Calculated properties

When a surface O atom (bonded to H and Si, and to Hf of the adsorbate; level with the adsorbate-free surface's top heavy atom) beside the adsorbed product of the step O-Hf(NEtMe)3* + Me2NNH2 → O-Hf(NEtMe)2(NHNMe2)* + HNEtMe (earlier: Hf(NEtMe)4 binds at O-H and loses NEtMe as HNEtMe) on (101)-oriented α-cristobalite SiO$_2$ with a single-silanol surface concentration of 4.9 × 10¹⁴ cm⁻² (adsorbate coverage of 0.61 per nm²) is calculated with r2SCAN on r2SCAN+rVV10 geometries (remark: the product may have lower forms), the atoms-in-molecules (AIM) charge on O in the ground state is -1.51 e and the Q$_{Bader}$ of O (final state, incl. core-hole charge) is -0.94 e.
We ran PBE0-D3(BJ)//ωB97X-D3(BJ) on the gas-phase protolysis B(CH3)3 + HCOOH → B(CH3)2(OCHO) + CH4 (remark: the same calculation in ωB97M-V missed its lab check on activation energies) and found that its 298 K activation enthalpy for the singlet channel measured from the separated-reactant asymptote is 22.6 kJ mol⁻¹.
We ran HISS on O-vacancy defect near the interface of an amorphous HfO$_2$ film on amorphous InGa$_3$Zn$_2$O$_8$ (0.2 Å from interface 1 in a-HfO$_2$, coordinated by 2 Hf and 1 In) (remark: one site in one model; shallow levels aren't counted; includes a wider rearrangement of the stack; a lower structure may be missing) and found that its charge state stable throughout the band gap of amorphous InGa$_3$Zn$_2$O$_8$ is 2 e.
We ran optB88-vdW on rev-vdW-DF2 geometries on an ordered monolayer of the carboxylic acid C12H24O3 (R-COOH → RCOO* + ½ H2, R = 11-hydroxyundecyl) on bare Ru(0001) (3.97 molecules per nm², 1 per cell) (remark: not checked against measurements) and found that its reaction energy per molecule relative to the uncoated surface and gas-phase molecules (negative = favorable) is -2.67 eV.
We ran RPBE//rev-vdW-DF2 on *Al(C$_2$H$_5$)$_3$I → *Al(C$_2$H$_5$)$_2$I + *C$_2$H$_5$ on the Al-terminated (110) facet of Al$_3$Ta (remark: the saddle is mainly another motion than the bond's breaking) and found that its forward barrier E$_a$,fwd, referenced to the adsorbed reactant is 0.48 eV.
We ran HSE06 ΔSCF on r2SCAN+rVV10 geometries on a Cl atom (bonded to Zr, and to Ga of the surface) of intact adsorbed ZrCl4 on bare, unpassivated amorphous InGaZnO$_4$ (adsorbate coverage of 0.86 per nm²) (remark: not checked against measurements; one small patch, and a learned potential made the glass) and found that its chemical shift ΔE$_b$ of the chlorine 2p3/2 binding energy relative to chlorine bonded to zirconium in ZrCl$_4$ vapour is -1.32 eV.
We ran one-shot HSE06 on r2SCAN+rVV10 orbitals and geometries on a free-standing (210) slab of antipolar orthorhombic (Pbca) HfO$_2$ with 7 cation layers (hkl relative to a 10.0 Å × 5.2 Å × 5.0 Å cell, unpassivated) (remark: not checked against measurements) and found that its surface formation energy (mean of both faces) is 1.74 J/m2, its energy with respect to the bulk monoclinic (P21/c) phase is 622.7 meV per cation and its total energy of the corresponding bulk phase relative to the bulk m-phase (P21/c) is 56.9 meV per cation.
When Ni diffusion by exchange with a vacancy in cobalt disilicide (Fm$\bar{3}$m) (substitutional on the Co site, paired with V_Co) is calculated with RPBE on r2SCAN geometries (remark: the same calculation in r2SCAN missed its lab check; an upper bound), the extrinsic diffusion activation energy (fixed vacancy concentration) is 2.41 eV.
We ran HSE06 on interstitial O in baddeleyite (zirconium oxide) (charge +1, spin 1/2, about C1 symmetry, nucleus: O with 3 Zr at 2.07 to 2.15 Å and 1 O at 2.24 Å, 2.24 Å from the atom with the most spin) (remark: this charge is never the stable one) and found that its ¹⁷O Fermi contact term is -28.5 MHz, its ¹⁷O axial hyperfine parameter b with A∥ = a + 2b is -28.0 MHz, its ¹⁷O NQCC is -1.71 MHz, its asymmetry parameter η is 0.53, its local spin population from Voronoi analysis is 0.165 electrons and its site-projected net spin of s character (PAW sphere) is 0.005 electrons.
We ran ωB97M-V//PBE0-D3(BJ) on the gas-phase reaction SiH2(CH3)2 → SiHCH3 + CH4 (remark: this method missed its lab check on main-group barriers) and found that its ΔH‡ at 298 K for one step is 310.6 kJ mol⁻¹.
When gaseous SiBr(NMe2)3 (name: bromotris(dimethylamino)silane) is calculated with ωB97X-D3(BJ), the Si Hirshfeld charge is 0.43 e, the Br Hirshfeld charge is -0.17 e and the q$_{Hirshfeld}$ per NMe2 ligand is -0.09 e.
We ran r2SCAN+rVV10//rev-vdW-DF2 on the elementary step cyclo[CCHCH(O)CHCHCH]* → cyclo[CCCH(O)CHCHCH]* + H* on the Mo(110) surface (remark: the same calculation in rev-vdW-DF2 missed its lab check) and found that its forward barrier E$_a$,fwd, referenced to the adsorbed reactant is 1.14 eV.
When a substitutional Ge impurity at the N site in wurtzite gallium(III) nitride (P6$_3$mc) (charge 0, spin 1/2, about C1 symmetry, nucleus: Ga with 4 N at 1.93 to 1.95 Å, 5.0 Å from the atom with the most spin) is calculated with PBEsol on HSE06 geometries, the C$_Q$(⁶⁹Ga) is -6.68 MHz and the local spin population from Voronoi analysis is 0.008 electrons.
We ran ωB97M-V//ωB97X-D3(BJ) on gaseous RuI(CO)2 (name: dicarbonyliodoruthenium) and found that its contribution of ruthenium 4d atomic orbitals to the molecular orbital holding the excess electron in the relaxed anion is 79 %, its contribution of ruthenium 5s atomic orbitals to the molecular orbital holding the excess electron in the relaxed anion is 17 % and its excess-electron orbital RMS radius (optimised anion) is 1.3 Å.
When one fluorine atom captured by a single vacancy in titanium (P6$_3$/mmc) (equilibrium vacancies, 1 bar F$_2$, compound formation excluded) is calculated with r²SCAN (remark: not checked against measurements; beyond the dilute limit, so only a formal value), the log10 of the fluorine solubility (atoms per host atom) at 100 °C is 27.0, the log10 of the fluorine solubility (atoms per host atom) at 400 °C is 13.4 and the log10 of the fluorine solubility (atoms per host atom) at 800 °C is 7.2.
When an In atom (bonded to 6 O; 3.82 Å from the defect) at an O vacancy holding one H (charge +1; as H on metal; the missing O was bonded to 1 In, 1 Ga and 1 Zn; nearest metals Ga at 2.0 Å, Zn at 2.0 Å, In at 2.2 Å, In at 3.2 Å and In at 3.3 Å) in a-In–Ga–Zn–O with cation ratio In:Ga:Zn = 4:2:3 is calculated with LAK on r2SCAN geometries (remark: such values missed their lab check, which had only other elements; a learned potential made the glass; includes a lasting rearrangement of the glass), the C_Q (e²qQ/h) of ¹¹⁵In is 155 MHz.